We ran HSE06+D3 on TiSeS$_{4}$ (space group P2/m) and found that its atomic volume is 20 A^3/atom.

When AlGaN$_{2}$ (space group Cm) is calculated with DFT (PBEsol), the atomic volume is 11 A^3/atom.